Computed values

[r²SCAN] Ca2NiRh4Sb3 in P-4m2, no. 115: log moment slope with log volume = 2.14, hydrostatic bulk modulus = 113 GPa
[r²SCAN] η-Nb3Fe3N in Fd-3m: log moment slope with log volume = 0.97, hydrostatic bulk modulus = 216 GPa
[r²SCAN] MnNi6Sb in P-6m2, no. 187: log moment slope with log volume = 0.85, hydrostatic bulk modulus = 181 GPa
[r²SCAN] LiEu2Fe2N3 in C2/c: log moment slope with log volume = 0.28, hydrostatic bulk modulus = 85.2 GPa